DFT results

compound	system	theory	remark	result
amorphous InGaZnO4 (cooled at 270 K/ps)	In atom (neighbours O at 2.12, 2.14, 2.16, 2.19, 2.27 and 2.34 Å; nearest metal Zn at 2.89 Å; 4.63 Å from the defect) at an O vacancy with one H 3.0 Å away (charge 0; as H on metal; the missing O was bonded to 1 In, 1 Ga and 1 Zn; the metals nearest to the vacant site are Zn at 1.7 Å, In at 2.1 Å, Ga at 2.5 Å, Zn at 3.2 Å and Zn at 3.5 Å)	HSE06 on r2SCAN geometries	a learned potential made the glass; this form is never the stable one in HSE06	integrated s spin density within the atom's PAW sphere 0.002 electrons; p spin population ρp inside the atom's PAW sphere 0.000 electrons; d component of the site-projected spin magnetisation (PAW sphere) 0.000 electrons
amorphous InGaO_x (In/Ga = 1/5)	O atom (neighbours Ga at 1.80 Å (which has 4 O), Ga at 1.95 Å (5 O), Ga at 2.12 Å (4 O); 2.65 Å from the defect) at an O vacancy holding one H (charge 0; as H on metal; the missing O was bonded to 1 In and 2 Ga; nearest metals Ga at 1.8 Å, Ga at 2.2 Å, In at 2.2 Å, Ga at 2.9 Å and Ga at 3.3 Å)	r2SCAN	a learned potential made the glass; it may ionize in a larger cell; this form is never the stable one in HSE06	integrated s spin density within the atom's PAW sphere 0.004 electrons; p spin population ρp inside the atom's PAW sphere 0.036 electrons
amorphous InZnO_x (In/Zn = 2/1)	In atom (neighbours O at 2.08, 2.12, 2.12, 2.14, 2.21 and 2.54 Å; nearest metal Zn at 3.20 Å; 4.69 Å from the defect) at an O vacancy holding one H (charge 0; as H on metal; the missing O was bonded to 2 In and 1 Zn; nearest metals In at 2.1 Å, In at 2.2 Å, Zn at 2.8 Å, In at 3.5 Å and Zn at 3.7 Å)	HSE06 on r2SCAN geometries	a learned potential made the glass; it may ionize in a larger cell; this form is never the stable one in HSE06	integrated s spin density within the atom's PAW sphere 0.002 electrons; p spin population ρp inside the atom's PAW sphere 0.001 electrons; d component of the site-projected spin magnetisation (PAW sphere) 0.000 electrons
amorphous In-Ga-Zn oxide (In:Ga:Zn = 1:3:2)	Ga atom (neighbours O at 1.84, 1.84 and 1.90 Å; nearest metal Ga at 2.73 Å; 2.52 Å from the defect) with the most spin in its sphere at an O vacancy (charge +1; the missing O was bonded to 3 Ga; nearest metals Ga at 2.1 Å, Ga at 2.5 Å, Ga at 2.6 Å, Zn at 2.7 Å and Ga at 3.5 Å)	LAK on r2SCAN geometries	a learned potential made the glass; this form is never the stable one in HSE06	integrated s spin density within the atom's PAW sphere 0.103 electrons; p spin population ρp inside the atom's PAW sphere 0.102 electrons; d component of the site-projected spin magnetisation (PAW sphere) 0.009 electrons
amorphous GaZnO_x (Ga/Zn = 1/5)	O atom (neighbours Zn at 1.93 Å (which has 4 O), Zn at 1.96 Å (3 O), Zn at 2.03 Å (4 O), Zn at 2.05 Å (4 O); 3.23 Å from the defect) at an O vacancy holding one H (charge 0; as H on metal; the missing O was bonded to 4 Zn; nearest metals Zn at 1.9 Å, Zn at 1.9 Å, Zn at 2.2 Å, Zn at 2.7 Å and Zn at 2.9 Å)	HSE06 on r2SCAN geometries	a learned potential made the glass; it may ionize in a larger cell; this form is never the stable one in HSE06	integrated s spin density within the atom's PAW sphere 0.005 electrons; p spin population ρp inside the atom's PAW sphere 0.037 electrons
amorphous InZnO_x (In/Zn = 1/5)	H atom (neighbours Zn at 1.67 Å (which has 3 O), In at 2.22 Å (4 O); nearest O at 2.82 and 2.96 Å) at an O vacancy holding one H (charge 0; as H on metal; the missing O was bonded to 2 In and 1 Zn; nearest metals Zn at 2.0 Å, In at 2.1 Å, In at 2.6 Å, Zn at 2.8 Å and Zn at 3.0 Å)	r2SCAN	a learned potential made the glass; it may ionize in a larger cell; this form is never the stable one in HSE06	integrated s spin density within the atom's PAW sphere 0.034 electrons
amorphous GaZnO_x (Ga/Zn = 1/2)	O atom (neighbours Ga at 1.87 Å (which has 3 O), Zn at 1.92 Å (4 O), Zn at 2.02 Å (4 O), Zn at 2.17 Å (5 O); 3.15 Å from the defect) at an O vacancy holding one H (charge 0; as H on metal; the missing O was bonded to 2 Ga and 1 Zn; nearest metals Ga at 1.7 Å, Ga at 2.0 Å, Zn at 2.1 Å, Zn at 2.5 Å and Zn at 3.4 Å)	r2SCAN	a learned potential made the glass; this form is never the stable one in HSE06	integrated s spin density within the atom's PAW sphere 0.005 electrons; p spin population ρp inside the atom's PAW sphere 0.042 electrons
amorphous InGaO_x (In/Ga = 1/2)	In atom (neighbours O at 2.09, 2.10, 2.18, 2.26 and 2.27 Å; nearest metal Ga at 3.04 Å; 3.14 Å from the defect) at an O vacancy (charge +1; the missing O was bonded to 3 Ga; nearest metals Ga at 1.6 Å, Ga at 1.8 Å, Ga at 2.1 Å, In at 3.1 Å and Ga at 3.6 Å)	r2SCAN	a learned potential made the glass; it may ionize in a larger cell; this form is never the stable one in HSE06	integrated s spin density within the atom's PAW sphere 0.004 electrons; p spin population ρp inside the atom's PAW sphere 0.001 electrons; d component of the site-projected spin magnetisation (PAW sphere) 0.001 electrons
amorphous Ga2O3	O atom (neighbours Ga at 1.87 Å (which has 4 O), Ga at 1.88 Å (4 O), Ga at 1.89 Å (3 O); 3.6 Å from the defect) at an O vacancy holding one H (charge 0; as H on metal; the missing O was bonded to 3 Ga; nearest metals Ga at 1.9 Å, Ga at 2.1 Å, Ga at 2.3 Å, Ga at 3.1 Å and Ga at 3.1 Å)	r2SCAN	a learned potential made the glass; this form is never the stable one in HSE06	integrated s spin density within the atom's PAW sphere 0.011 electrons; p spin population ρp inside the atom's PAW sphere 0.042 electrons
amorphous indium gallium zinc oxide with an atomic ratio of In:Ga:Zn = 1:3:6	O atom (neighbours Zn at 1.90 Å (which has 2 O), In at 2.07 Å (5 O), In at 2.13 Å (5 O); 3.03 Å from the defect) at an O vacancy holding one H (charge 0; as H on metal; the missing O was bonded to 1 Ga and 3 Zn; nearest metals Zn at 1.5 Å, Zn at 1.9 Å, Zn at 2.3 Å, Ga at 2.5 Å and In at 3.6 Å)	LAK on r2SCAN geometries	a learned potential made the glass; it may ionize in a larger cell; this form is never the stable one in HSE06	integrated s spin density within the atom's PAW sphere 0.006 electrons; p spin population ρp inside the atom's PAW sphere 0.042 electrons
amorphous GaZnO_x (Ga/Zn = 5/1)	Ga atom (neighbours O at 1.83, 1.85, 1.86 and 1.89 Å; nearest metal Zn at 3.12 Å; 2.65 Å from the defect) at interstitial H (charge 0; as unbonded H; nearest metals Zn at 2.4 Å, Ga at 2.6 Å, Ga at 2.7 Å, Ga at 2.7 Å and Ga at 2.8 Å)	r2SCAN	a learned potential made the glass; this form is never the stable one in HSE06	integrated s spin density within the atom's PAW sphere -0.002 electrons; p spin population ρp inside the atom's PAW sphere -0.003 electrons; d component of the site-projected spin magnetisation (PAW sphere) -0.001 electrons
amorphous In-Ga-Zn oxide (In:Ga:Zn = 3:1:1)	Ga atom (neighbours O at 1.84, 1.90 and 1.91 Å; nearest metal In at 3.03 Å; 1.87 Å from the defect) with the most spin in its sphere at an O vacancy with one H 2.2 Å away (charge 0; as H on metal; the missing O was bonded to 2 In and 1 Ga; the metals nearest to the vacant site are In at 1.7 Å, Ga at 1.9 Å, In at 2.9 Å, Zn at 3.2 Å and In at 3.4 Å)	r2SCAN	a learned potential made the glass; it may ionize in a larger cell; this form is never the stable one in HSE06	integrated s spin density within the atom's PAW sphere 0.060 electrons; p spin population ρp inside the atom's PAW sphere 0.064 electrons; d component of the site-projected spin magnetisation (PAW sphere) 0.008 electrons
amorphous GaZnO_x (Ga/Zn = 2/1)	Ga atom (neighbours O at 1.83, 1.88 and 1.90 Å; nearest metal Ga at 2.72 Å; 1.77 Å from the defect) with the most spin in its sphere at an O vacancy holding one H (charge 0; as H on metal; the missing O was bonded to 2 Ga and 2 Zn; nearest metals Ga at 1.8 Å, Ga at 2.0 Å, Zn at 2.1 Å, Zn at 2.7 Å and Zn at 2.8 Å)	r2SCAN	a learned potential made the glass; this form is never the stable one in HSE06	integrated s spin density within the atom's PAW sphere 0.149 electrons; p spin population ρp inside the atom's PAW sphere 0.119 electrons; d component of the site-projected spin magnetisation (PAW sphere) 0.005 electrons
amorphous In-Ga-Zn oxide (In:Ga:Zn = 5:1:6)	In atom (neighbours O at 2.04, 2.11 and 2.11 Å; nearest metal Zn at 2.97 Å; 1.75 Å from the defect) with the most spin in its sphere at an O vacancy holding one H (charge 0; as H on metal; the missing O was bonded to 2 In and 2 Zn; nearest metals In at 1.7 Å, In at 2.1 Å, Zn at 2.5 Å, Zn at 2.7 Å and Zn at 2.9 Å)	LAK on r2SCAN geometries	a learned potential made the glass; it may ionize in a larger cell; this form is never the stable one in HSE06	integrated s spin density within the atom's PAW sphere 0.148 electrons; p spin population ρp inside the atom's PAW sphere 0.107 electrons; d component of the site-projected spin magnetisation (PAW sphere) -0.003 electrons
amorphous indium gallium zinc oxide with an atomic ratio of In:Ga:Zn = 4:2:3	H atom (neighbours In at 1.89 Å (which has 4 O), In at 1.91 Å (4 O); nearest O at 2.78 and 2.85 Å) at an O vacancy holding one H (charge 0; as H on metal; the missing O was bonded to 3 In; nearest metals In at 2.1 Å, In at 2.2 Å, In at 2.3 Å, Ga at 3.0 Å and Zn at 3.4 Å)	r2SCAN	a learned potential made the glass; it may ionize in a larger cell; this form is never the stable one in HSE06	integrated s spin density within the atom's PAW sphere 0.007 electrons